With r2SCAN+rVV10, we obtain for the reaction Ga-O-H* + ZnEt2 → Ga-O-ZnEt* + C2H6 (next cycle's ligand exchange; following O-H* + GaMe3 → O-GaMe2* + CH4 and then O-GaMe2* + H2O → O-GaMe(OH)* + CH4 and then O-GaMe(OH)* + H2O → O-Ga(OH)2* + CH4; the grafted Ga is bonded to one O and one OH of the surface) on α-cristobalite SiO2(101) with 4.9 single silanols per nm² (1.63 nm² cell) (remark: this method missed its lab check on barriers; the starting surface has a lower form) an E_a (from the adsorbed state) of 0.94 eV, a TS energy relative to isolated reactants of 0.13 eV, a reverse barrier from the adsorbed products of 1.77 eV and an overall barrier for reaction and desorption, taken as the largest uphill energy difference from any earlier to any later state of 0.94 eV.

With RPBE//r2SCAN+rVV10, we obtain for the reaction Si-H* + Ti(NMe2)4 → Si-NMe2* + TiH(NMe2)3 (ligand's swap with surface hydrogen) on H:Si(100)-2×1 with both atoms of every dimer singly terminated (1.18 nm² supercell) (remark: not checked against measurements) a largest minimum-to-saddle energy rise of 1.81 eV, a TS energy relative to isolated reactants of 2.26 eV, a reverse-direction barrier height, max rise from a minimum to a saddle of 0.33 eV and an overall barrier for reaction and desorption, taken as the largest uphill energy difference from any earlier to any later state of 2.26 eV.

Calculations on the reaction N-Si(SiCl3)Cl2* + N2H4 → N-Si(SiCl3)Cl(NHNH2)* + HCl (co-reactant's ligand exchange; following N-H* + Si2Cl6 → N-Si(SiCl3)Cl2* + HCl; the grafted Si is bonded to one NH of the surface; SiCl3 = trichlorosilyl) on β-Si3N4(0001) with 6.0 NH2 and 6.0 NH per nm² (1.50 nm² cell) with rev-vdW-DF2//r2SCAN+rVV10 (remark: r2SCAN+rVV10 missed its lab check on barriers; a higher saddle may lie on the way) yield an activation barrier from the adsorbed state of 0.88 eV, an E_TS relative to separated reactants of 0.16 eV, a reverse barrier from the adsorbed products of 0.78 eV and an energetic span of the reaction path, desorption included (largest rise from any state to a later one) of 1.08 eV.

With HSE06-D3(BJ)//r2SCAN+rVV10, we obtain for the etch step (*Ge)GeF3 + F(g) → *Ge• + GeF4(g) (F• breaking the last Ge-Ge back bond) on Ge(111) with one H on each top Ge atom (1.25 nm² surface cell) (remark: this method missed its lab check on barriers; a barrierless path may exist; a lower path may exist; any barrier to the etchant's arrival is left out; its electronic state is in doubt; no saddle was found; semilocal DFT tends to lower or remove radicals' barriers) an activation barrier relative to the initial state of 0.76 eV.

With r2SCAN+rVV10, we obtain for the ligand transfer F* + Si(CH3)3(OCH3) → OCH3* + SiF(CH3)3, which hands OCH3 to a top Zn atom (originally bonded to 4 F and 1 O) on F-terminated wurtzite ZnO(10-10) with 11.9 F/nm² (1.34 nm² surface cell) (remark: this method missed its lab check on barriers; a higher saddle may lie on the way; the surface is metastable, as it has a lower form) an intrinsic activation energy (relative to the adsorbed reactant) of 0.76 eV, a transition state energy with respect to the separated reactants of -0.29 eV, a reverse barrier from the adsorbed products of 0.86 eV and an effective barrier including desorption, defined as the largest rise from any state to a later state of 0.76 eV.

Calculations on the etch step *AlF2 + HF(g) → *AlF2-F + H (on 1 O) (HF splitting its H-F bond) on amorphous Al₂O₃ slab carrying 7.2 F atoms per nm² of surface (starting site geometry: one Al bound to F (1.65 Å), F (1.72 Å), O (1.79 Å) and O (1.82 Å), cell area: 1.11 nm²) with HSE06-D3(BJ)//r2SCAN+rVV10 (remark: not checked against measurements; a higher saddle may lie on the way; a lower path may exist; one patch of a glass that a learned potential made; one site of one small amorphous model; the surface is metastable, as it has a lower form) yield an energy barrier from the adsorbed reactants to the transition state of 0.98 eV, a TS energy relative to isolated reactants of 0.08 eV and an activation energy of the reverse reaction of 1.02 eV.

With RPBE//r2SCAN+rVV10, we obtain for the reaction NH2* + H2O2 → OOH* + NH3 (surface group's replacement) on (10-10)-oriented GaN functionalized with a single NH₂ at every surface Ga site and a single H at every surface N site (0.99 nm² supercell) (remark: not checked against measurements) an E_a (from the adsorbed state) of 1.00 eV, a TS energy relative to isolated reactants of 0.75 eV and a reverse barrier, transition-state energy minus that of an intermediate of 0.31 eV.

Calculations on the reaction Cl* + H* → HCl(g) (recombinative desorption) at neighbouring atoms of two dimers in one row (Ge-Cl and Si-H) on otherwise H-covered Ge(001)-2×1 (2.56 nm² cell) with RPBE//r2SCAN+rVV10 (remark: r2SCAN+rVV10 missed its lab check on barriers; no saddle was found) yield an activation energy E_a of 2.03 eV.